DFT results

| formula | space group | functional | remark | d14 coefficient for second-harmonic generation [pm/V] |
|---|---|---|---|---|
| cubic Ag3 Nb1 Te4 | P-43m, No. 215 | r²SCAN | signs depend on the cell's orientation | -10.9 |